DFT results

When the (010) surface of WMo2Ge6 in Fmmm (8.2 Å film) is calculated with r2SCAN+rVV10, the vacuum work function is 4.57 eV.
When substitutional Mn on the Hf site (Mn_Hf) in MgHfPd2 in Fm-3m (on 1 of 8 sublattice sites) is calculated with PBEsol, the average DOS within approximately ±0.4 eV of the Fermi level is 0.585 states/eV per atom, the spin polarization P close to the Fermi level is -3.23 %, the net spin magnetization integrated over the cell is 3.983 μB and the largest on-site spin moment is 3.990 μB.
When BaSrPt2Al3 in Cm is calculated with HSE06, the ΔE_f is -0.87 eV atom⁻¹.
We ran HISS on the (11-20) face of NaCuBrI in P3m1 (4.3 Å thick film) and found that its calculated lowest direct bandgap is 4.287 eV.
When Mg8Cu5AuGe2 in C2/m is calculated with r2SCAN, the calculated E_gap is 0.00 eV.
We ran PBEsol on the (11-20) face of Y2PdAs2 in P63mc (8.5 Å thick film) and found that its electron affinity χ is 3.71 eV.
We ran r2SCAN+D3(BJ)-ATM on the neutral Sn vacancy (V_Sn) in RaB2SnO6 in R-3 (periodic cell with 40 atoms) and found that its net spin magnetization integrated over the cell is 4 μB and its largest on-site spin moment is 0.370 μB.
When an atomically thin sheet of PdTa2Te6 in C2/m (layer count 1) is calculated with rev-vdW-DF2, the vacuum work function is 4.82 eV.
We ran LDA on Mg2ZrAgAuGa2 in P2/m (remark: doubtful) and found that its optical extinction coefficient at a wavelength of 589 nm is 2.829.
We ran vdW-DF3-opt1 on Ti2Nb2Ge7Si in C2 and found that its average DOS within approximately ±0.4 eV of the Fermi level is 0.367 states/eV per atom.
When the (100) face of LaIrZn in Pnma (10.6 Å thick film) is calculated with r2SCAN, the surface formation energy is 1.52 J/m².
When a sheet of HfPt2S3Se3 in Cm (1 layer) is calculated with SCAN+rVV10 (remark: doubtful), the ionisation energy is 5.79 eV.